Simulation summary

At the r2SCAN+D3(BJ) level, C3H3N7S3 (#2) (at 4.5 GPa) shows a hole effective mass (harmonic mean over directions) of 1.800 m_e. At the OFR2 level, Sr2Cu2Al (#166) shows a density of states N(E) averaged over approximately E_F ± 0.2 eV of 0.693 states/eV per atom. According to PET-OMat-S (machine-learned potential), Nb4RuCo4Ni (#123) has a G_Hill of 51.40 GPa, an isotropic Young's modulus in the Voigt–Reuss–Hill (VRH) scheme of 141.3 GPa, a C11 of 225.3 GPa, a C12 of 179.9 GPa, a C13 of 158.2 GPa and a C33 of 252.3 GPa. At the DFT (LDA) level, LiMnAsO (Pmma) (remark: doubtful: it includes the strain energy of another functional's geometry) shows a formation energy per atom of -1.21 eV per atom. According to DFT-r2SCAN, Ir3Co (#139) (+2% uniaxial strain along [001], other dimensions held) has a density of states N(E) averaged over approximately E_F ± 0.2 eV of 0.775 states/eV per atom, an average band velocity magnitude at E_F of 4.705 10⁵ m/s, a spin polarisation of the electronic states near the Fermi level of -16.52 % and a largest local spin magnetic moment μ_spin of 2.094 μB. At the DFT-r2SCAN level, Cu2Ni2Al5Si3 (#42) shows a mass per unit volume of 4.455 g/cm³, a mean distance to the closest neighbouring atom of 2.384 Å, a lattice constant a of 7.841 Å, a b of 7.845 Å, a unit-cell parameter c of 11.24 Å and an avg. NN distance at the Cu site (8 neighbors) of 2.442 Å. At the MACE-MPA-0 (machine-learned potential) level, Nb6MoRh (#47) (remark: without LO-TO splitting) shows a highest-frequency Γ mode without LO–TO splitting of 233 cm-1. At the DFT-PBEsol level, ZrNbSi2Sb2 (#99) shows a wavenumber of the lowest-lying optical phonon at the Brillouin zone centre (negative if imaginary) of 115.4 cm-1. At the OFR2 level, Hg4Ag3 (#139) shows a density of states N(E) averaged over approximately E_F ± 0.2 eV of 0.334 states/eV per atom. According to DFT-HSE06, In4Ga2P5As (P3m1) (+1.5% uniaxial strain along [1-100]) has a mean transverse normal strain of -0.387 %. At the mBEEF level, Pt2Ti3Si4 (#156) shows a formation energy per atom of -0.47 eV per atom. According to DFT (LDA), MgZrAu (P4/nmm) has a density of states N(E) averaged over approximately E_F ± 0.2 eV of 0.368 states/eV per atom.